Simulation summary

HSE06 predicts that Cu_{Si}^0 in Cu6InSi [Pmm2, No. 25] (32-atom simulation cell) has an electronic density of states near the Fermi level (within about 0.4 eV) of 0.231 states/eV per atom.
WC gives Fe5Co6Si [Immm] an electronic density of states near the Fermi level (within about 0.4 eV) of 0.836 states/eV per atom, a DOS spin polarization near EF of -58.21 % and a largest on-site spin moment of 2.879 μB.